Calculated properties

formula, symmetry, system, method, result
β-Ga2O3, C2/m, "Li on Ga's site next to Sn on Ga's site, charge +1, spin 1, on the Ga site with 4 O at a mean 1.84 Å and the Ga site with 6 O at a mean 2.00 Å, about Cs symmetry", PBEsol on HSE06 geometries, total spin-up minus spin-down population of the Ga atoms -0.03 electrons; total spin-up minus spin-down population of the Li atoms -0.01 electrons; total spin-up minus spin-down population of the O atoms 2.04 electrons; total spin-up minus spin-down population of the Sn atoms 0.00 electrons
wurtzite GaN, P63mc, "S on N's site next to a vacancy of Ga, charge 0, spin 1, about C1 symmetry", DD-PBE0 on HSE06 geometries, total spin-up minus spin-down population of the Ga atoms -0.01 electrons; total spin-up minus spin-down population of the N atoms 1.95 electrons; total spin-up minus spin-down population of the S atoms 0.06 electrons
zinc oxide (ZnO), -, "nitrogen replacing oxygen neighboring gallium replacing zinc, q = +1, S = 1/2, approximate Cs symmetry", HSE06, total spin-up minus spin-down population of the Ga atoms 0.00 electrons; total spin-up minus spin-down population of the N atoms 0.71 electrons; total spin-up minus spin-down population of the O atoms 0.19 electrons; total spin-up minus spin-down population of the Zn atoms 0.10 electrons
zinc-blende GaP, F-43m, "S on P's site next to a vacancy of Ga, charge -1, spin 1/2, about Cs symmetry", r2SCAN on HSE06 geometries, total spin-up minus spin-down population of the Ga atoms 0.09 electrons; total spin-up minus spin-down population of the P atoms 0.90 electrons; total spin-up minus spin-down population of the S atoms 0.01 electrons